Computed values

formula  case  theory  remark  E_b(Cl) at constant q = 0 (vs. free Cl atom, E_b > 0 means bound) [eV]  binding energy relative to an isolated Cl atom with the Fermi level at the conduction band minimum of GaN (positive = bound) [eV]
Cl-decorated V_N near the interface between SiO₂ and GaN(11̄00)  0.5 Å from interface 1 on the GaN side  r2SCAN  one site in one model; includes a wider rearrangement of the stack; the carrier is trapped on other atoms nearby; its depth differs with its charge; not checked against measurements  3.05  3.05